We ran HSE06 on the Ta interstitial (Ta_i) in 4H-SiC (N↑ − N↓ equivalent to 0 μB at q = +1 and 1 μB at q = 0) (remark: a lower electronic state was found; such barriers missed their lab check, and real ones can be far lower) and found that its nonradiative electron capture barrier in the Marcus approximation, charge state +1 before capture is 0.04 eV and its E_b (Marcus), hole capture, q = 0 is 1.69 eV.
When the gas-phase dissociative ionization e⁻ + ZnEt(nBu) → Zn(nBu) + C2H5⁺ + 2 e⁻ is calculated with B2GP-PLYP-D3(BJ)//ωB97X-D3(BJ) (remark: not checked against measurements), the 0 K thermochemical limit for the reaction is 10.87 eV.
We ran HSE06 on substitutional Cr (Cr_Si) in diamond cubic Si (space group Fd-3m) (charge 0, spin 1, about Td symmetry, nucleus: Si with 4 Si at 2.35 to 2.36 Å, 5.95 Å from the atom with the most spin, mean of 12 alike) (remark: may be spin-contaminated; the isotropic part lacks core polarization) and found that its smallest-magnitude principal value of the ²⁹Si hyperfine tensor is 3.81 MHz, its ²⁹Si principal hyperfine coupling constant (intermediate in magnitude) is 3.94 MHz and its ²⁹Si A-tensor eigenvalue of greatest magnitude is 7.20 MHz.
We ran r²SCAN with semicore states on an O atom (bonded to 2 In and 2 Ga at 1.89 to 2.45 Å) in a-InGaZnO4 (cooling rate 270 K/ps) (defect-free, melt-quenched sample 4) (remark: such values missed their lab check; a learned potential made the glass) and found that its ¹⁷O quadrupole coupling constant (C_Q) is 5.22 MHz.
We ran r²SCAN+rVV10 on a substitutional B–Sc pair on Al sites at the 180° (10-10) domain wall of wurtzite AlN (zigzag inversion domain boundary IDB*, charge state 0, defect at fractional coordinates (0.333, 0.667, 0) and (-0.667, -0.333, 0) of the non-polar parent cell, one defect per 93 Å² of wall) and found that its distance from Sc to its nearest bonded neighbour in the preferred domain is 2.02 Å and its Q_B(Sc), lower-energy domain is 1.88 e.
When one N2 molecule in amorphous Si3N4 (at one cell's lowest site, centred 2.63 Å from the nearest atom of the undisturbed glass, closest contact N to N 2.55 Å) is calculated with PBE0-D3(BJ) on r²SCAN+rVV10 geometries (remark: not checked against measurements; a learned potential made the glass; for the intact gas, which may also react with the glass), the ΔE_sol (free gas → dissolved state, negative if exothermic) is 0.96 eV.
When the O-loss channel forming RuO(OH)⁻ in DEA to gaseous RuO2(OH) is calculated with PBE0-D3(BJ)//ωB97X-D3(BJ) (remark: not checked against measurements; a ground state's spin is unsure), the 0 K thermochemical limit for the reaction is 3.17 eV.
We ran ωB97X-D3(BJ) on gaseous HfH2F2⁺ (doublet, rearranged, cation of: difluorodihydridohafnium) and found that its zero point energy (ZPE) is 0.463 eV, its lowest harmonic frequency is 41 1/cm and its highest harmonic frequency ω_max is 4214 1/cm.
We ran r²SCAN on a Cu-on-Ga substitution (Cu_Ga) in monoclinic Ga2O3 (Wyckoff letter i, multiplicity 4, bonded to 6 O, mean bond length 2.00 Å) (remark: this charge state isn't settled) and found that its shortest Cu–O separation, defect charge +2 is 1.88 Å and its Cu displacement from the ideal lattice site, charge state +2 is 0.06 Å.
When initially clean m-ZrO2(-111) with an adsorbed HF density of 10.5 × 10¹⁴ cm⁻² (1.33 nm² supercell) is calculated with RPBE//r²SCAN+rVV10 (remark: a rebuilt layer, which a real surface needn't reach), the vacuum level shift relative to the unmodified surface, referenced to the electrostatic potential deep in the slab is 0.21 eV.
When the reaction O-H* + Ge2H6 → O-GeH2(GeH3)* + H2 on SiO2 (amorphous, dried, strained exposed Si, 1.4 free OH/nm²) (surface cell area 1.45 nm²) is calculated with r²SCAN+rVV10 (remark: not checked against measurements; one patch of a glass that a learned potential made; the slab has a lower form), the reaction energy from the separated reactants to the adsorbed products is -0.53 eV, the overall reaction energy, separated reactants to separated products is -0.47 eV and the reaction energy for desorption of the gaseous product is 0.05 eV.
When the reaction O-H* + O-BCl2* → (O)2BCl* + HCl (later ligand exchange; following O-H* + BCl3 → O-BCl2* + HCl; the grafted B is bonded to one O of the surface) on hydroxyl-terminated α-Al2O3(0001), 15.3 bridging OH per nm² (1.37 nm² supercell) is calculated with rev-vdW-DF2//r²SCAN+rVV10 (remark: not checked against measurements), the ΔE to the non-interacting products (reaction energy) is 0.17 eV, the reaction energy with products still adsorbed is -0.42 eV and the energy cost of desorbing the gaseous product from the surface is 0.59 eV.
When Se_ad on free-standing ML h-BN is calculated with rev-vdW-DF2, the stable defect charge q (E_F = midgap) is 0.00 e.
When adsorbed CH2CHCCH on Mo(321) is calculated with r²SCAN+rVV10//rev-vdW-DF2 (remark: the same calculation in rev-vdW-DF2 missed its lab check on binding energies), the free energy of adsorption with harmonic vibrational contributions at 200 °C and 10 Pa is -4.03 eV, the free energy of adsorption with harmonic vibrational contributions at 300 °C and 10 Pa is -3.72 eV and the free energy of adsorption with harmonic vibrational contributions at 400 °C and 10 Pa is -3.41 eV.
We ran r²SCAN on In on Ga's site in wurtzite GaN (space group P63mc) (charge 0, atom: N with 3 Ga at 1.93 Å and 1 In at 2.11 Å, 2.1 Å from the defect) and found that its ground-state q_Bader(N) is -1.60 e and its Bader charge difference Δq of N (defective minus pristine crystal) is 0.01 e.
We ran r²SCAN on B and Lu co-doped wurtzite AlN (16.7% and 16.7% of cation sites, respectively) (zero stress, one Al32B8Lu8N48 special quasirandom structure (SQS), single-domain) (remark: not checked against measurements) and found that its elastic modulus C11 is 303 GPa, its elastic modulus C12 is 132 GPa, its elastic modulus C13 is 116 GPa, its elastic modulus C33 is 273 GPa and its elastic modulus C44 is 102 GPa.
When dissociative attachment (e + Zr(NH2) → NH2⁻ + Zr, gas phase) is calculated with PBE0-D3(BJ)//ωB97X-D3(BJ) (remark: not checked against measurements; a ground state's spin is unsure; an atom's spin-orbit lowering may be too small), the 0 K thermochemical limit for the reaction is 3.47 eV.
When the Au interstitial (Au_i) in monoclinic HfO2 (space group P21/c) (charge 0, spin 1/2, about C1 symmetry, nucleus: O with 3 Hf at 2.15 to 2.31 Å and 1 Au at 2.17 Å, 2.17 Å from the atom with the most spin) is calculated with DD-PBE0 on HSE06 geometries (remark: this charge is never the stable one), the isotropic hyperfine interaction with the oxygen-17 nucleus is -24.8 MHz, the ¹⁷O anisotropic hfi parameter (A∥ − a)/2 is -12.4 MHz, the ¹⁷O nuclear quadrupole coupling e²Qq/h is -2.98 MHz and the spin density integrated over the atom's Voronoi cell is 0.069 electrons.
We ran GGA-PBEsol on Zr at the Cu/β-Si3N4 coincidence phase boundary, (111) plane of Cu against (0001) plane of β-Si3N4 (one impurity atom per 0.50 nm², near-coincidence match of 9:1 surface cells, in-plane rotation 0°, misfit accommodated by straining Si3N4 -0.3% and -0.3%) (remark: the same calculation in r2SCAN missed its lab check; an idealized interface, with no sites tried inside the Si3N4; the conductor would break within itself first; the fracture surfaces are metastable; includes a transfer of charge that parted faces wouldn't have) and found that its Rice-Wang strengthening energy per solute atom (positive = strengthening, negative = embrittling), solute remaining on the Si3N4 surface is -1.13 eV.
We ran RPBE on r²SCAN+rVV10 geometries on single Ti atom on a freestanding 1L graphene sheet with no defects (remark: not checked against measurements; assumes that the spin changes freely) and found that its out-of-plane migration barrier through the layer from the landing site is 6.07 eV.
We ran r²SCAN on migration of the F interstitial in Ti2N (space group P42/mnm) (highest-lying saddle-point configuration for fluorine migration in the [001] direction, with 4 Ti and 4 N beside the migrating atom) and found that its minimum F-Ti distance is 2.08 Å, its minimum F-N distance is 2.58 Å, its separation of the fluorine atom from the closest ideal F-neighboring titanium lattice site is 1.93 Å and its jump length of F is 1.51 Å.
We ran HSE06 + transition-state theory with a kT/h prefactor on an O dangling bond (backed by one Si) near the interface of SiO2 on the polar faces of 4H-SiC (3.3 Å into the amorphous SiO2 from interface 1, the Si face, (0001), of 4H-SiC against SiO2, total charge 0, reaction: O-H → bare O + H on a nearby anion) (remark: one path at one site in one model; not checked against measurements) and found that its decadic logarithm of the forward rate constant in 1/s, corrected for zero-point energy, at 125 °C is -19.6 and its decadic logarithm of the forward rate constant in 1/s, corrected for zero-point energy, at 400 °C is -6.1.
When gaseous MgH (name: magnesium monohydride) is calculated with ωB97M-V//ωB97X-D3(BJ) (remark: not checked against measurements), the vertical ionization potential is 6.88 eV, the adiabatic ionization energy is 6.85 eV, the vertical first electron affinity is 0.75 eV, the adiabatic electron affinity (AEA) is 0.84 eV and the VDE of the anion is 0.87 eV.
We ran B2GP-PLYP-D3(BJ)//ωB97X-D3(BJ) on the gas-phase dissociative electron attachment e⁻ + ZnH(OMe) → ZnH⁻ + OCH3 (remark: not checked against measurements) and found that its 0 K thermochemical limit for the reaction is 3.01 eV.
We ran GGA-PBEsol on charge-compensated Mg-doped tetragonal ZrO2 (P42/nmc) with Mg on 3.12% of cation sites and vacancies on 1.56% of O sites (in-plane cell vectors of the polar phase's (111) plane scaled by +2% biaxial strain, own orientation of lowest energy, one special quasi-random Zr31MgO63 cell) (remark: the same calculation in r2SCAN+rVV10 missed its lab check; the tetragonal cell is distorted, and is tetragonal only on average) and found that its mean static k value at fixed strain is 41.2, its clamped out-of-plane static dielectric constant, with the fourfold axis tilted about 55° from the normal is 29.7, its lowest principal static κ at fixed strain is 21.4, its median principal value of the static relative permittivity tensor, constant strain is 38.1 and its largest principal low-frequency dielectric constant, clamped (fixed strain) is 64.0.
When Ta,N-codoped monoclinic HfO2 (P21/c) with Ta on 6.25% of cation sites and N on 3.12% of anion sites (fully relaxed, single Hf30Ta2O62N2 SQS) is calculated with r²SCAN, the mean static k value at fixed strain is 18.4, the lowest principal static κ at fixed strain is 14.9, the median principal value of the static relative permittivity tensor, constant strain is 19.5 and the largest principal low-frequency dielectric constant, clamped (fixed strain) is 20.7.
We ran rev-vdW-DF2//PBE0-D3(BJ) on the gas-phase reaction cyclo[CH2CH2CH2CH2CH2CH2CH2CH2] → cyclo[CH2CH2CH2CH2CH2CH2CH2CH] + H and found that its reaction enthalpy at 298 K is 384.8 kJ/mol.
When the reaction Br2 + GaCl2(AsH2)(H2O) → AsH2Br + GaBrCl2(H2O) in aqueous solution (in pure water, 1 M undissociated molecules, continuum solvation only) is calculated with r²SCAN-D4/SMD//B3LYP-D4 (remark: checked against only a few measurements), the Gibbs free energy of reaction at 25 °C is -203.6 kJ/mol.
When Sc-doped wurtzite GaN (16.7% of cations replaced), dopants in full columns along [0001] (free of stress, Ga40Sc8N48 per cell, easiest unconstrained route found for 180° polarization switching in 48 formula units) is calculated with r²SCAN (remark: not checked against measurements), the polarization reversal barrier is 96.0 meV per formula unit.
We ran optB88-vdW//rev-vdW-DF2 on the decomposition of surface-bound CHCHCHCHCHC to surface-bound CHCHCCHCHC and hydrogen adatom on Co(0001) (remark: the same calculation in rev-vdW-DF2 missed its lab check) and found that its activation barrier relative to the adsorbed reactant is 0.76 eV.
When a surface W atom (bonded to H and 10 W, and to C of the adsorbate; level with the adsorbate-free surface's top heavy atom; one of 3 alike) beside intact adsorbed Ru(EtCp)2 on adsorbate-free W(110) (adsorbed at a surface density of 0.88 × 10¹⁴ per cm²) is calculated with r²SCAN+rVV10 (remark: partly dissociated, with a bond stretched by over 18%), the interatomic distance between bonded W and H atoms is 2.03 Å, the smallest bond length d(W–W) is 2.70 Å, the length of the longest tungsten–tungsten bond is 3.18 Å and the bond length between surface W and adsorbate C is 2.30 Å.
When the vacancy-mediated jump of one Fe solute atom into an adjacent vacant Ag site in Ag (space group Fm-3m) (jump vector (0, 0.5, 0.5) in fractional coordinates, jump length 2.9 Å) is calculated with RPBE (remark: not checked against measurements), the migration barrier is 0.56 eV.